Simulation summary

DFT (LDA) predicts that monoclinic In3Ga2AlAs6 (space group #5) (remark: doubtful: it includes the strain energy of another functional's geometry) has an E_f of -0.3 eV atom⁻¹.

DFT (LDA) gives monoclinic Ag2GaS3 (space group #9) (remark: doubtful: it includes the strain energy of another functional's geometry) an E_f of -0.4 eV atom⁻¹.

BEEF-vdW gives double perovskite MgNd2TiO6 (remark: doubtful: it includes the strain energy of another functional's geometry) an E_f of -3.3 eV atom⁻¹.

PET-OMat-S (machine-learned potential) predicts that monoclinic ordered Hf0.5Ti1.5N2Se (space group #8) has an E_f of -1.4 eV atom⁻¹.

DFT-PBEsol gives trigonal Ru2Co5Cu5 (space group #156) an E_f of 0.1 eV atom⁻¹.

mBEEF predicts that monoclinic Sb6S4Te5 (space group #8) (remark: doubtful: it includes the strain energy of another functional's geometry) has an E_f of -0.1 eV atom⁻¹.

DFT (r2SCAN) gives orthorhombic V3C (space group #59) an E_f of -0.4 eV atom⁻¹.

mBEEF gives In2AlGa5Sb2As6 (space group Fmm2) an E_f of -0.3 eV atom⁻¹.

SevenNet-l3i5+D3(BJ) (machine-learned potential) gives triclinic ordered SiSbTe1.5S1.5 (space group #1) an E_f of -0.3 eV atom⁻¹.

DFT (r2SCAN) gives monoclinic Si5CGe4 (space group #8) (remark: doubtful: it includes the strain energy of another functional's geometry) an E_f of 0.2 eV atom⁻¹.

DFT (r2SCAN) predicts that monoclinic Zn3Se2Te (space group #9) has an E_f of -0.7 eV atom⁻¹.

hybrid DFT (HSE06) predicts that rhombohedral CsRbHCl (space group #160) has an E_f of -1.1 eV atom⁻¹.

hybrid DFT (HSE06) gives rhombohedral Ag5Sn (space group #155) an E_f of 0.0 eV atom⁻¹.

DFT (LDA) gives monoclinic Sr3IrO6 (space group #12) (remark: doubtful: it includes the strain energy of another functional's geometry) an E_f of -2.5 eV atom⁻¹.